According to HSE06 hybrid DFT, monoclinic La3Al15Si5O37 (Cc) has a volumetric mass density of 4.224 g/cc, a mean NN distance of 1.762 angstrom, an a of 22.16 angstrom, a b of 11.39 angstrom, a unit-cell edge length c of 9.680 angstrom and a conventional-cell β of 90.50 degrees. At the HSE06 hybrid DFT level, orthorhombic NaAcPb2S4 (Cccm) shows a volumetric mass density of 6.141 g/cc, a mean NN distance of 2.956 angstrom, an a of 8.501 angstrom, a b of 11.88 angstrom and a unit-cell edge length c of 8.493 angstrom. At the r2SCAN meta-GGA level, tetragonal Zr3Pd4Sb2As2 (I-42m) shows a volumetric mass density of 7.626 g/cc, a mean NN distance of 2.656 angstrom, an a of 6.316 angstrom, a unit-cell edge length c of 11.93 angstrom and an average distance from the Pd site to its 7 nearest neighbors of 2.681 angstrom. According to DFT (PBEsol), hexagonal CdMg5 (P-62m) has a volumetric mass density of 2.994 g/cc, a mean NN distance of 3.100 angstrom, an a of 5.436 angstrom, a unit-cell edge length c of 5.070 angstrom and an average distance from the Mg site to its 12 nearest neighbors of 3.129 angstrom. At the DFT (PBEsol) level, monoclinic Cd6SnS3Se4 (Cm) shows a volumetric mass density of 6.573 g/cc, a mean NN distance of 2.740 angstrom, an a of 17.15 angstrom, a b of 3.960 angstrom, a unit-cell edge length c of 9.669 angstrom and a conventional-cell β of 112.0 degrees. At the HSE06 hybrid DFT level, CsAgF6 (R-3) shows a volumetric mass density of 3.843 g/cc, a mean NN distance of 2.041 angstrom, an a of 8.081 angstrom, a unit-cell edge length c of 8.131 angstrom and an average distance from the Ag site to its 6 nearest neighbors of 1.876 angstrom. According to r2SCAN meta-GGA, ScCoBC (Pm) (Pm order with 100% unlike pairs) has a volumetric mass density of 4.775 g/cc, a mean NN distance of 1.823 angstrom, an a of 4.601 angstrom, a b of 3.340 angstrom, a unit-cell edge length c of 17.21 angstrom and a conventional-cell β of 90.91 degrees. According to DFT (PBEsol), cubic NiCo (Pm-3m) has a volumetric mass density of 9.260 g/cc, a mean NN distance of 2.393 angstrom, an a of 2.763 angstrom and an average distance from the Co site to its 8 nearest neighbors of 2.393 angstrom. According to r2SCAN meta-GGA, Hf2ZnC (P63/mmc) has a volumetric mass density of 11.11 g/cc, a mean NN distance of 2.435 angstrom, an a of 3.253 angstrom, a unit-cell edge length c of 14.17 angstrom and an average distance from the Zn site to its 12 nearest neighbors of 3.105 angstrom. According to r2SCAN meta-GGA, cubic CaInF6 (Fm-3m) ((001) in-plane biaxial strain of -3%) has a volumetric mass density of 2.919 g/cc, a mean NN distance of 2.061 angstrom, a d_min(Ca–first shell) of 2.163 angstrom, a longest Ca–X distance (X = first-shell neighbor) of 2.262 angstrom and a (001) out-of-plane strain of 0.738 %. According to r2SCAN meta-GGA, orthorhombic Ag5Al6 (Immm) has a volumetric mass density of 6.202 g/cc, a mean NN distance of 2.703 angstrom, an a of 4.184 angstrom, a b of 7.224 angstrom, a unit-cell edge length c of 12.42 angstrom and an Ag-site bond distance averaged over the first neighbor shell of 2.924 angstrom. According to r2SCAN meta-GGA, cubic V6RhGa (Pm-3) ((110) in-plane biaxial strain of -0.75%) has a volumetric mass density of 7.466 g/cc, a mean NN distance of 2.419 angstrom, a d_min(Ga–first shell) of 2.647 angstrom, a longest Ga–X distance (X = first-shell neighbor) of 2.670 angstrom and a (110) out-of-plane strain of 0.673 %. According to HSE06 hybrid DFT, rhombohedral cesium hexafluoroiodate(V) (R-3m) has a volumetric mass density of 3.600 g/cc, an a of 5.965 angstrom and a unit-cell edge length c of 16.78 angstrom. According to r2SCAN meta-GGA, tetragonal CaBi2S4 (I422) has a volumetric mass density of 5.301 g/cc, a mean NN distance of 2.790 angstrom, an a of 7.244 angstrom, a unit-cell edge length c of 6.999 angstrom and an average distance from the Bi site to its 4 nearest neighbors of 2.732 angstrom. At the r2SCAN meta-GGA level, MnCr2SnSe6 (R3) shows a volumetric mass density of 5.638 g/cc, a mean NN distance of 2.565 angstrom, an a of 6.583 angstrom, a unit-cell edge length c of 17.69 angstrom and an average distance from the Sn site to its 6 nearest neighbors of 2.707 angstrom. According to HSE06+D3, C2H6Hg2O6Te2 (C2/c) (at 6 GPa) has a volumetric mass density of 6.953 g/cc, a mean NN distance of 1.562 angstrom and an average distance from the Te site to its 3 nearest neighbors of 1.911 angstrom.